Calculated properties

Crystal & Space group & Theory & Energy of formation [eV/atom] \\
\hline
Ba$_2$CaSnTe$_4$ & #40 & HSE & -1.52 \\